Crystal, Space group, Case, Method, Remark, ε(6+/2+) − E_v [eV], E_c − ε(6+/2+) [eV]
orthorhombic hafnium oxide, "Pca2₁, No. 29", "S_O, site 4a, local environment Hf: 3, O: 1, mean bond length at the site 2.21 Å", r2SCAN with HSE06 band edges, an unsure finite-size correction; the host's gap may be too narrow, 1.30, 4.78